HISS predicts that an O vacancy near the interface of amorphous SiO2 on amorphous InGaZnO4 (model 2) (0.5 Å into the amorphous InGaZnO4 from interface 1, total charge +1, reaction: H in the O vacancy → the vacancy + H on a nearby anion) (remark: one path at one site in one model; not checked against measurements) has an E_a (forward) of 2.45 eV, a reverse reaction barrier of 1.67 eV and an E_FS − E_IS of 0.78 eV.
r2SCAN+rVV10 gives an undercoordinated Si atom with three O neighbours near the interface in model 2 of SiO₂ on Si(001) (2.6 Å into the amorphous SiO2 from interface 1, total charge 0, reaction: Si• + HF → Si-F + H) (remark: one path at one site in one model; the released atom ends up bonded, not free; the reactants have a lower arrangement; not checked against measurements) an E_a (forward) of 0.23 eV.
DFT (r2SCAN) predicts that a Si dangling bond (backed by one Ge, one O and one Si) near the interface of HfO₂/SiO₂ on Si₀.₇₅Ge₀.₂₅(001) strained to Si (0.6 Å into the Si0.75Ge0.25 from interface 1, the upper (001) face of Si0.75Ge0.25 against SiO2, total charge 0, reaction: Si• + H2S → Si-SH + H) (remark: one path at one site in one model; the released atom ends up bonded, not free; more than one step, with one saddle converged; not checked against measurements) has an E_a (forward) of 0.32 eV and a reverse reaction barrier of 0.32 eV.
hybrid DFT (HSE06) gives near-interfacial V_O in an amorphous HfO₂/Al₂O₃ bilayer, both layers amorphous (0.1 Å into the amorphous Al2O3 from interface 1, total charge +2, reaction: H in the O vacancy + H on a nearby anion → the vacancy + H2) (remark: one path at one site in one model; not checked against measurements) an E_a (forward) of 0.73 eV, a reverse reaction barrier of 1.04 eV and an E_FS − E_IS of -0.32 eV.
HISS gives an ordinary near-interfacial Si–Si bond in a SiO₂-on-Si₀.₅Ge₀.₅(001) stack (Si₀.₅Ge₀.₅ strained to a_∥ = a_Si) (1.6 Å into the Si0.5Ge0.5 from interface 1, total charge 0, reaction: Si-Si + H2 → Si-H + H-Si) (remark: one path at one site in one model; the reactants have a lower arrangement; not checked against measurements) an E_a (forward) of 1.87 eV and an E_FS − E_IS of -0.04 eV.
HISS gives regular network O atom close to the interface of amorphous HfO₂ on amorphous InGaZn₄O₇ (3.1 Å into the amorphous HfO2 from interface 2, total charge +1, reaction: O-H → H on another O, sought towards the channel's middle) (remark: one path at one site in one model; not checked against measurements) an E_a (forward) of 0.46 eV.
DFT (r2SCAN) gives V_O near the GeO₂/Ge(001) interface (1.9 Å into the amorphous GeO2 from interface 1, total charge 0, reaction: Ge-Ge + H2 → Ge-H + H-Ge) (remark: one path at one site in one model; not checked against measurements) an E_a (forward) of 2.22 eV, a reverse reaction barrier of 1.74 eV and an E_FS − E_IS of 0.49 eV.
RPBE gives Si dangling bond with two Si and one O back bonds near the interface of Si(001) with a HfO₂/SiO₂ stack (0.6 Å into the Si from interface 1, the upper (001) face of Si against SiO2, total charge 0, reaction: Si-H + HF → Si-F + H2) (remark: one path at one site in one model; not checked against measurements) an E_a (forward) of 0.57 eV, a reverse reaction barrier of 2.61 eV and an E_FS − E_IS of -2.04 eV.
DFT (r2SCAN) predicts that an O3≡Si• dangling bond near the SiO₂/Si₀.₇₅Ge₀.₂₅(001) interface, with the Si₀.₇₅Ge₀.₂₅ pseudomorphically strained to Si (3.6 Å into the amorphous SiO2 from interface 2, total charge 0, reaction: Si• + HF → Si-F + H) (remark: one path at one site in one model; the released atom ends up bonded, not free; not checked against measurements) has an E_a (forward) of 1.00 eV.
RPBE predicts that an O vacancy near the interface of orthorhombic Hf₀.₅Zr₀.₅O₂(100) on amorphous SiO₂ (1.8 Å into the orthorhombic Hf0.5Zr0.5O2 from interface 1, total charge 0, reaction: the O vacancy + H2 → 2 H on its cations) (remark: one path at one site in one model; not checked against measurements) has an E_a (forward) of 0.56 eV, a reverse reaction barrier of 1.40 eV and an E_FS − E_IS of -0.83 eV.
DFT (r2SCAN) gives a Si dangling bond (backed by three O) near the interface of SiO2 on the polar faces of 4H-SiC (4.6 Å into the amorphous SiO2 from interface 1, the Si face, (0001), of 4H-SiC against SiO2, total charge 0, reaction: Si-H + NH3 → Si-NH2 + H2) (remark: one path at one site in one model; an end point may not be fully relaxed; the path dips below its start; not checked against measurements) an E_a (forward) of 1.87 eV and an E_FS − E_IS of -0.49 eV.
r2SCAN+rVV10 predicts that an As dangling bond (back-bonds to one As, one Ga and one In) near Al₂O₃ on In₀.₅Ga₀.₅As(001) with an As-terminated surface (1.4 Å into the In0.5Ga0.5As from interface 2, the lower As-terminated (001) face of In0.5Ga0.5As against Al2O3, total charge 0, reaction: As• + NH3 → As-NH2 + H) (remark: one path at one site in one model; the bonds that change differ from those named; the released atom ends up bonded, not free; not checked against measurements) has an E_a (forward) of 0.93 eV.
HISS gives a Ga dangling bond (backed by three N) near the interface of SiO2 on the polar faces of Al0.25Ga0.75N (0.6 Å into the Al0.25Ga0.75N from interface 1, the metal face, (0001), of Al0.25Ga0.75N against SiO2, total charge +1, reaction: Ga-H + H on an anion → bare Ga + H2) (remark: one path at one site in one model; the reactants have a lower arrangement; not checked against measurements) an E_a (forward) of 0.46 eV and an E_FS − E_IS of 0.30 eV.
HISS gives a Si DB backed by three N atoms near the interface of Si₃N₄ with the polar faces of GaN (1.0 Å into the amorphous Si3N4 from interface 2, the N face, (000-1), of GaN against Si3N4, total charge 0, reaction: Si-H → bare Si + H on a nearby anion) (remark: one path at one site in one model; the bonds that change differ from those named; not checked against measurements) an E_a (forward) of 2.10 eV, a reverse reaction barrier of 0.78 eV and an E_FS − E_IS of 1.32 eV.
HISS gives a regular Hf-O bond near the interface of amorphous HfO2 on amorphous In3GaZn2O8 (0.8 Å into the amorphous HfO2 from interface 1, total charge 0, reaction: Hf-O + H2 → Hf-H + H-O) (remark: one path at one site in one model; not checked against measurements) an E_a (forward) of 0.59 eV, a reverse reaction barrier of 0.50 eV and an E_FS − E_IS of 0.08 eV.
DFT (r2SCAN) predicts that near-interfacial V_O in an amorphous Al₂O₃/In₃GaZn₂O₈ bilayer, both layers amorphous (0.4 Å into the amorphous Al2O3 from interface 2, total charge +2, reaction: H in the O vacancy + H on a nearby anion → the vacancy + H2) (remark: one path at one site in one model; not checked against measurements) has an E_a (forward) of 0.78 eV, a reverse reaction barrier of 0.29 eV and an E_FS − E_IS of 0.49 eV.